| Crystal | Symmetry | Case | Theory | Remark | Result |
|---|---|---|---|---|---|
| wurtzite GaN doped with 8.33% Lu on the cation sites | - | (0001) thin film under 0% biaxial strain, one quasirandom Ga44Lu4N48 supercell | r²SCAN+rVV10 | not checked against measurements | longitudinal acoustic velocity along c (open circuit) 7.33 km s⁻¹ |
| diamond (C) | - | In_C center, N_defect = 1e20 cm^-3, charge state -1, free-carrier scattering omitted | HSE06 (partly with r²SCAN force constants) + T-matrix and Boltzmann transport | the same calculation in r2SCAN missed its lab check on dopants that give free carriers; from a small supercell, whose images affect the defect strongly | average phonon-defect scattering rate at 4 THz due to the mass difference only 5.2 ns⁻¹; average phonon-defect scattering rate at 6 THz due to the mass difference only 81 ns⁻¹; average phonon-defect scattering rate at 8 THz due to the mass difference only 940 ns⁻¹; average phonon-defect scattering rate at 12 THz due to the mass difference only 120 ns⁻¹; average phonon-defect scattering rate at 16 THz due to the mass difference only 62 ns⁻¹; average phonon-defect scattering rate at 24 THz due to the mass difference only 75 ns⁻¹ |
| Si2N2O | Cmc2_1 | v_O-v_O pair, charge -1, spin 1/2, about Cs symmetry, nucleus: N with 3 Si at 1.72 to 1.83 Å, 1.83 Å from the atom with the most spin, mean of 2 alike | HSE06 | - | p contribution to the site's PAW-sphere spin magnetisation 0.011 electrons |
| perovskite BaTiO3 with 6 Ti replaced by Zr in a supercell of 8 formula units | - | one quasi-random cell, stress-free, space group Cmc21, pseudocubic axes a ≤ b ≤ c, single domain at 0 K and fixed strain | PBEsol | the same calculation in r2SCAN+rVV10 missed its lab check; the cell is polar, so this may be a frozen ferroelectric's response | directionally averaged static relative permittivity ε_r 105; static k-value in the a direction 134; static κ along the b axis 134; static ε_r along c 48.0 |